Simulation summary

Q: What does r²SCAN give for Sn2Pb6Se5TeS2 (space group Pm, No. 6) (remark: doubtful: it includes the strain energy of another functional's geometry)?
A: The enthalpy of mixing ΔH_mix from the Pm end members Sn2Pb6Se5Te3 and Sn2Pb6Se5S3 is 11.71 meV per atom.